{"formula": "Mg2CdZnO4", "sg": "P3m1", "case": "P3m1 order with 10% unlike pairs", "xc": "HSE06@PBE", "calculated E_gap [eV]": 2.03}
{"formula": "CrN", "sg": "I4/mmm", "case": "-1.2% biaxial strain in the (001) plane", "xc": "r2SCAN", "DOS near EF (about ±0.4 eV) [states/eV per atom]": 0.191, "highest spin moment of any atom [Bohr magnetons]": 2.484, "expt.": "unstrained CrN (orthorhombic, Pnma): ordered moment 2.4 μB (for Cr)"}
{"formula": "CoAu3", "sg": "No. 221", "xc": "PET-OMat-S (machine-learned potential)", "remark": "not the ground state", "cell volume per atom [Å3/atom]": 16.5}
{"formula": "L12-ordered AgAu3", "xc": "EAM (force field)", "cell volume per atom [Å3/atom]": 16.8}
{"formula": "rocksalt scandium nitride", "xc": "rev-vdW-DF2", "DOS near EF (about ±0.2 eV) [states/eV per atom]": 0.023, "arithmetic mean of the Voigt and Reuss shear moduli [GPa]": 164.4, "Hill-averaged Young's modulus [GPa]": 390.4, "C11 [GPa]": 416.4, "C12 [GPa]": 103.8, "C44 [GPa]": 170.1}
{"formula": "L12 NbZn3", "sg": "Pm-3m", "xc": "MACE-MPA-0 (machine-learned potential)", "remark": "without LO-TO splitting", "highest-frequency Γ mode without LO–TO splitting [1/cm]": 237}
{"formula": "InGa2N3", "sg": "No. 8", "case": "under biaxial strain of -1% in the (100) plane", "xc": "PBE", "hole effective mass (harmonic mean over directions) [mₑ]": 0.198, "energy relative to the unstrained structure [meV atom⁻¹]": 2.947, "mean biaxial stress (tension positive) [GPa]": -3.511}
{"formula": "HfTiN2", "sg": "P-6m2", "xc": "PET-OMAD-S (machine-learned potential)", "arithmetic mean of the Voigt and Reuss shear moduli [GPa]": 149.6, "Hill-averaged Young's modulus [GPa]": 372.5, "C11 [GPa]": 469.1, "C12 [GPa]": 154.5, "C13 [GPa]": 105.1, "C33 [GPa]": 519.7}